Formula  Space group  Method  Absorption of a small sphere in water (400 to 700 nm) [μm²/μm³]  Absorption of a small sphere in water (700 to 1350 nm) [μm²/μm³]
NpAl₃  Pm-3m, #221  r2SCAN meta-GGA  13  5.5
Mg₄Ir₇P₆  Im-3m, #229  r2SCAN meta-GGA  11  3.8
La₃RhGa₃Ge₂  P-62m, #189  r2SCAN meta-GGA  11  3.6
La₂CoRhN  P4/mmm, #123  r2SCAN meta-GGA  18  5.0
WMoMn4  F-43m  r2SCAN meta-GGA  9.2  3.1
ZrNiAs  P-6m2, #187  r2SCAN meta-GGA  13  5.3
Cs₂ScTe₃  Cmcm, #63  r2SCAN+rVV10  9.0  12
LiRuGa₂  Fm-3m, #225  r2SCAN meta-GGA  21  5.2
La₃Ni₈Cu  R3m, #160  r2SCAN meta-GGA  13  3.9
Ti₅RhGa₆  Immm, #71  r2SCAN meta-GGA  16  5.0
SrIrAlSi2  I-4m2  r2SCAN meta-GGA  15  5.9
LaVB₄  P6/mmm, #191  r2SCAN meta-GGA  13  3.7
La₆Au₅In  Immm, #71  r2SCAN meta-GGA  29  6.0
TaPd₄Pt₄  I4/mmm, #139  r2SCAN meta-GGA  10  3.9
TiCoIrGe  I-4m2, #119  r2SCAN meta-GGA  8.3  2.7
Sr₂CuAl₇  P-4m2, #115  r2SCAN meta-GGA  11  5.1